Simulation summary

The band of the O-H stretch of OH bonded to Hf and Si (one mode per cell) at the reacting site before the step Hf-O-H* + SiH(NMe2)3 → Hf-O-SiH(NMe2)2* + HNMe2 (earlier: HfCl4 binds at O-H and loses Cl as HCl, then H2O replaces the grafted group's Cl with OH, releasing HCl (three times)) on α-cristobalite SiO2(101) with 4.9 single silanols per nm² (1.6 nm² cell) was studied in rev-vdW-DF2 (remark: not checked against measurements), where its IR intensity per cell with the field normal to the surface equals 14 km/mol.